HSE06 gives orthorhombic Pca2_1 ZrO2 with Ga and Sc on 6.25% and 6.25% of the cation sites and compensating V_O on 3.12% of the O sites (fully relaxed, one Zr28Ga2Sc2O62 special quasirandom structure (SQS), single-domain, x_1 along the long axis and x_3 along P, with P referenced to fluorite) (remark: not checked against measurements; the polar phase is strongly distorted; functionals disagree widely) an effective piezoelectric coefficient d33,f of a clamped film along c of -2.05 pm/V.

CCSD(T)//ωB97X-D3(BJ) gives gaseous BaI (name: barium monoiodide) (remark: not checked against measurements; the neutral has a lower form; probably a little low, as the bonds to iodine come out too short) an EA_v of 1.06 eV.

rev-vdW-DF2 predicts that atomic Pt adsorbed on Pt(111) has a net adsorbate charge (Bader partitioning of the electron density) of -0.04 e, a Δφ on adsorption at 1.29 nm² per adsorbate of -0.31 eV and an upper end of the adsorbate's harmonic vibrational spectrum of 138 cm^-1.

LAK on r²SCAN geometries gives an O atom (neighbours Ga at 2.00 Å (which has 4 O), Ga at 2.12 Å (5 O), In at 2.21 Å (5 O), In at 2.32 Å (6 O); 2.07 Å from the defect) at an O vacancy (charge +1; the missing O was bonded to 3 In and 1 Ga; nearest metals Ga at 2.1 Å, In at 2.1 Å, In at 2.3 Å, In at 2.5 Å and Ga at 3.3 Å) in amorphous In-Ga oxide (In:Ga = 1:1) (remark: a learned potential made the glass; this form is never the stable one in HSE06) an integrated s spin density within the atom's PAW sphere of 0.007 electrons and a p-electron spin moment of the atom within its PAW sphere of 0.047 electrons.

HSE06 predicts that interstitial hydrogen near the interface between HfO2 and Si(001) (0.6 Å into the Si from interface 1, the upper (001) face of Si against HfO2, bonded to 1 O at charge +1, bonded to 1 Hf + 1 Si at charge -1) (remark: one site in one model; this method missed its lab check) has an isotropic 29Si hyperfine parameter at the most spin-polarized atom in charge state 0 of -193.4 MHz.

r²SCAN+rVV10 gives the etch step (*O)2SiF2 + H2(g) → (*O)SiHF2 + *OH (H2 breaking the Si-O back bond; once the site has reacted with 1 HF) on amorphous SiO2 with 4.1 OH per nm² (at the Si that starts bonded to F at 1.57, F at 1.58, O at 1.60 and O at 1.61 Å, whose 1.61 Å bond breaks, 1.45 nm² cell) (remark: one patch of a glass that a learned potential made; one site of one small amorphous model; the surface is metastable, as it has a lower form) an outward dipole moment of the cell with the products adsorbed, relative to the unreacted surface of -0.05 e Å.

HISS gives C on O's site with added F near the interface of amorphous Al2O3 on amorphous InGaZnO4 (1.2 Å into the amorphous InGaZnO4 from interface 1) (remark: one site in one model; one charge is only metastable; the glass itself may hold the carrier; a nearby site is lower; a lower state of another sort isn't counted; includes a wider rearrangement of the stack; the same calculation in HSE06 missed its lab check) a thermodynamic transition level ε(+3/+2) relative to the valence band maximum of amorphous InGaZnO4 of 4.54 eV and a thermodynamic transition level ε(+3/+1) relative to the valence band maximum of amorphous InGaZnO4 of 3.93 eV.

scalar-relativistic r²SCAN predicts that a pair of neutral Sn and Ir atoms in vacuum (lowest-lying state found, unrestricted orbitals) has a total spin squared ⟨S²⟩ at an interatomic distance of 1.5 Å of 0.76, a total spin squared ⟨S²⟩ at an interatomic distance of 1.6 Å of 0.76, a total spin squared ⟨S²⟩ at an interatomic distance of 1.8 Å of 0.76, a total spin squared ⟨S²⟩ at an interatomic distance of 2 Å of 0.77 and a total spin squared ⟨S²⟩ at an interatomic distance of 2.2 Å of 0.80.

r2SCAN gives the intrinsic stacking fault (ISF) on (111) in GaP (gallium phosphide) in F-43m (3% out-of-plane tensile strain, with work against the resulting constant stress counted in the energy, periodic array with 45 Å spacing) (remark: not checked against measurements) a calculated bandgap narrowing of 0.027 eV, a valence band maximum relative to that of the perfect crystal of 0.019 eV and a conduction band offset relative to the perfect crystal (positive upward) of -0.008 eV.

PBEsol gives Hf0.5Zr0.5O2:Gd,F (P21/c monoclinic) with 3.12% cation-site Gd and 1.56% anion-site F (fully relaxed, single Zr16Hf15GdO63F SQS) (remark: not checked against measurements) a smallest of the three pseudocubic lattice parameters of 5.128 Å, an intermediate edge length of the pseudocubic cell of 5.203 Å and a maximum pseudocubic lattice parameter of 5.295 Å.

rev-vdW-DF2 gives the surface reaction H2O* + F* ⟶ HF* + OH* on the Ru(0001) slab a TS O···H distance (bond cleavage) of 2.27 Å, a H-F separation at the saddle point for the nascent bond of 0.95 Å, a ν_imag of the transition state (magnitude, slab frozen) of 319 cm^-1, a net Bader charge of the adsorbate at the transition state of -0.58 e and a ΔE_ZPE‡ for the forward reaction of -0.07 eV.

PW6B95-D3(BJ)//ωB97X-D3(BJ) predicts that the gas-phase reaction HCl + Si(NH2)3 → H + SiCl(NH2)3 (second reactant: a molecular model of a K centre, which is a threefold Si with an unpaired electron; surface modeled: silicon nitride) (remark: not checked against measurements) has a heat of reaction ΔH at 298 K of -66.3 kJ mol⁻¹.

B2GP-PLYP-D3(BJ)//ωB97X-D3(BJ) gives the gas-phase dissociative ionization e⁻ + SiFBrI2 → SiFBrI⁺ + I + 2 e⁻ (remark: not checked against measurements) a minimum energy thermochemically required for the reaction at 0 K of 10.71 eV.

HISS predicts that one added water molecule (whole or as two hydroxyls) in amorphous Ga-Zn oxide (Ga:Zn = 5:1) (at a site beside a void where it rests at charge 0 as two hydroxyls, with O bonded to Ga at 1.93 Å, Ga at 2.10 Å, and O bonded to Ga at 1.90 Å, Ga at 1.97 Å, Fermi level at the conduction band minimum, against water vapour) (remark: a learned potential made the glass; not checked against measurements, and a related check on crystals missed; without dispersion; one site in one model) has a formation energy of the defect in the 0 charge state of 0.07 eV.

LC-ωPBE-D3(BJ)/SMD//B3LYP-D4 with no outer waters predicts that the aqueous conversion of [Co(SO4)(OH)(H2O)4]⁻ (octahedral, quartet, ligand bound by 1 sulfuryl O) to [Co(SO4)(OH)(H2O)3]⁻ (trigonal bipyramidal, quartet, ligand bound by 1 sulfuryl O) (balanced by liquid water; ligand, in any protonation state: sulfate) (remark: not checked against measurements) has a change in standard Gibbs free energy at 25 °C of -3.2 kJ mol⁻¹.

r²SCAN+rVV10 gives the reaction CuBr* + Cl* + HBr(g) → CuBr2* + HCl(g) at a top Cu atom (originally bonded to 4 Cl) on (001) CuCl2 surface (surface unit cell of 1.67 nm²) (remark: not checked against measurements; a lower magnetic state may exist) a reaction energy of ligand uptake of -0.14 eV.